Compound  Space group  Case  Method  Remark  Result  expt.
Rh2O3(II)-type iron(III) oxide  -  (100) in-plane biaxial strain of -1.5%  r2SCAN  -  net magnetization 2.00 μB per atom  unstrained Fe2O3 (maghemite (γ)): saturation moment per atom 0.472 μB (0 K)
calcium indate (CaIn₂O₄)  R-3m, No. 166  -  r2SCAN+rVV10  -  mass per unit volume 5.366 g/cm³; average nearest-neighbor distance 2.092 Å; a-axis lattice constant 3.631 Å; c-axis length 27.13 Å; average distance from the Ca site to its 6 nearest neighbors 2.390 Å  -
NiGaF₆  R-3, No. 148  FM spin arrangement  OFR2  -  N(E) within ~0.4 eV of E_F 0.327 states/eV per atom; spin polarization near E_F 95.31 %; largest on-site spin moment 0.856 Bohr magnetons  -
Be₅Fe  F-43m, No. 216  -3% [001] uniaxial strain  LDA  -  E_strain 5.742 meV/atom; uniaxial normal stress (compression negative) -7.389 GPa  -
Ge₂ZnO₃  P2₁/m, No. 11  -  LDA  doubtful: it includes the strain energy of another functional's geometry  E_f -1.30 eV per atom  -
HfPtVS₆  P-31m, No. 162  -  rev-vdW-DF2  -  net magnetization 0.11 μB per atom  -
MgCs2SiTeSe3  Cm  -  PBEsol  -  onset energy of strong light absorption (abs. coeff. 10/μm) 2.990 eV; reflectance at 589 nm 20.43 %; optical constant n at 589 nm 2.649; imaginary refractive index (589 nm) 0.000; optical constant n at 193 nm 1.753; imaginary refractive index (193 nm) 1.897  -
Cs₂PbBr₄  C2/m, No. 12  -  vdW-DF3-opt2  doubtful: it includes the strain energy of another functional's geometry  E_f -1.69 eV per atom  -
CrNi₃S₄  P-43m, No. 215  -  PET-OMat-S (machine-learned potential)  -  polycrystalline P-wave velocity 4.799 km/s; polycrystalline shear wave velocity 2.520 km/s; θ_D^el 323.4 K  -
PtCo₂  Fd-3m, No. 227  AFM ↑↑↓↓  PBEsol  -  net magnetization 0.00 μB per atom  -
Ga₄TiO₈  C2/m, No. 12  +1.5% [001]/[010] shear strain  GFN1-xTB (tight binding)  doubtful: it relaxed to a cell whose proportions differ from the given one's by over 8%  E_strain 0.317 meV/atom; shearing stress (τ) 0.562 GPa  -
Ga₂TaSbO₈  Cmmm, No. 65  -  HSE06  -  E_f -2.08 eV per atom  -
Sn₃Ge₅  P-43m, No. 215  -  GFN1-xTB (tight binding)  -  V/N 27.1 A^3/atom  -
CaAu₂GeS₂Se₂  C2, No. 5  (100) biaxial strain, ε_∥ = +2.4%, ε_⊥ = 0  vdW-DF-cx  -  calculated lowest direct bandgap 1.494 eV  -
LiLaPd  P-62m, No. 189  -  PET-OMat-S (machine-learned potential)  -  lowest Γ-point phonon frequency excluding acoustic modes (imaginary reported as negative) 63.21 cm-1  -
TaGeAs  P4/nmm, No. 129  -  vdW-DF3-opt2  -  N(E) within ~0.2 eV of E_F 0.279 states/eV per atom  -
Sr4CdS5  I4/m  on the lattice of Sr4PbS5  r2SCAN  -  calculated lowest direct bandgap 2.404 eV  -
Mg₂NiLi  Fm-3m, No. 225  -  MACE-MPA-0 (machine-learned potential)  -  polycrystalline P-wave velocity 5.433 km/s; polycrystalline shear wave velocity 3.080 km/s; θ_D^el 403.7 K  -
NiAuAgIn  I-4m2  at 6 GPa  PBEsol  -  N(E) within ~0.4 eV of E_F 0.431 states/eV per atom  -
InGaB₂N₄  P3m1, No. 156  -  LDA  -  C13 118.1 GPa; C33 672.8 GPa; C44 78.51 GPa; isotropic Poisson ratio (VRH) 0.344; empirically estimated Vickers hardness 12.05 GPa; polycrystalline P-wave velocity 7.515 km/s  -
YAl₂Hf₃C₅N  P1, No. 1  -  PET-OMAD-S (machine-learned potential)  -  Voigt–Reuss–Hill shear modulus 92.66 GPa; E_VRH 232.8 GPa; isotropic Poisson ratio (VRH) 0.256; polycrystalline P-wave velocity 5.729 km/s; polycrystalline shear wave velocity 3.280 km/s; θ_D^el 472.8 K  -
CsLiLaRuO₆  F-43m, No. 216  -  MACE-MPA-0 (machine-learned potential)  without LO-TO splitting  maximum zone-center phonon frequency (no LO-TO splitting) 721 cm-1  -
scandium chloride (ScCl₃)  Pmmn, No. 59  keeping the YCl₃ lattice  optPBE-vdW  -  calculated band gap 2.70 eV  -
CaSb₂O₄  I4/mmm, No. 139  -  r2SCAN  -  harmonic average of the effective mass of holes over crystal directions 1.911 m₀  -